transition-state theory on HSE06-D3(BJ)//r2SCAN+rVV10 run on amorphous SiO2 with 4.1 OH per 100 Å² of surface, MoF6 adsorbed on a full inhibitor layer of acetylacetone (enol) (bound by Hacac → C5H7O2* + H*; 0.7 per nm²), surface cell area 1.45 nm², p = 10 Pa (remark: not checked against measurements; one patch of a glass that a learned potential made; the slab has a lower form; with estimated vibrations) finished: log₁₀ of the equilibrium fractional surface coverage of the undissociated molecule at 400 °C, reactions excluded = -6.6